- aqueous Ge-O scission with the HF/H3O⁺ pair as the etchant (Ge(OH)3-OGeH3 cluster for GeO2), with 3 extra water molecules treated explicitly, 1 mol L⁻¹ preassembled etchant, via an associative pathway: ωB97M-V/SMD//B3LYP-D4 (remark: this method missed its lab check) electronic energy of the pre-reaction complex with respect to the separated reactants -52.5 kJ/mol, electronic energy of the first transition structure (Ge–F formation accompanied by 2 H transfers) measured from the reactants at infinite separation -33.7 kJ/mol, electronic energy of formation of the first intermediate (adduct) from the isolated reactants -78.7 kJ/mol, electronic energy of TS2 (2 H transfers) relative to the separated reactants -59.6 kJ/mol, electronic energy of the second intermediate (adduct) relative to the isolated reactants -81.8 kJ/mol, electronic energy change from the separated reactants to transition state 3 (Ge-O bond dissociation) -52.8 kJ/mol
- amorphous SiBCN with 8% H (modelled as Si28B24N54C8H10), reaction B-N + H2O → B-OH + H-N of one molecule with one B-N bond, at one 1.49 Å bond picked as typical, with the attacked B bonded to 2 N and 1 C, and the leaving N to 1 B and 2 Si at angles of 104° and 129° to the bond: transition-state theory on r2SCAN+rVV10 (remark: not checked against measurements; the glass is a bond-switching model; this glass's gap and easiest reactions may be those of defects; no tunnelling or back reaction) log₁₀ of the elementary-step rate constant in s⁻¹ once the molecule has reached the bond, at 400 °C -0.4, log10 of the number of reactions per bond per second at 400 °C when equilibrated with the gas at 1 bar -2.2, log₁₀ of the elementary-step rate constant in s⁻¹ once the molecule has reached the bond, at 900 °C 4.6, log10 of the number of reactions per bond per second at 900 °C when equilibrated with the gas at 1 bar 1.0
- Ce-substituted HfO2 with the tetragonal P42/nmc structure and an Ce cation fraction of 6.25%, -1% biaxial strain relative to the polar phase's (001) plane, lowest-energy orientation for this phase, one Hf30Ce2O64 SQS cell: r2SCAN+rVV10 (remark: this method missed its lab check) film energy relative to the polar orthorhombic phase (Pca2_1) film 67.4 meV per formula unit
- CoSi2(s) formation via Co(CO)4(g) + 2 SiH3N(CH3)2(g) → CoSi2(s) + 2 HN(CH3)2(g) + 4 CO(g) + 2 H2(g): RPBE//rev-vdW-DF2 (remark: this method missed its lab check, putting depositions too far uphill) ZPE-uncorrected reaction energy (electronic energies only) 1.07 eV, ΔG at 200 °C with each gas at 1 bar -1.94 eV, ΔG at 300 °C with each gas at 1 bar -2.54 eV, ΔG at 400 °C with each gas at 1 bar -3.13 eV